Computed values

When TlBiO2 [P4mm] is calculated with HSE06+D3, the mean atomic volume is 19 Å^3/atom.

We ran PBE on Mn2FeO4Br [P4/nmm] and found that its mean atomic volume is 17 Å^3/atom.

We ran r2SCAN on BiTiS2 [P63/mmc] and found that its mean atomic volume is 22 Å^3/atom.

We ran PBEsol on Li4CuCl5 [C2/m] and found that its mean atomic volume is 16 Å^3/atom.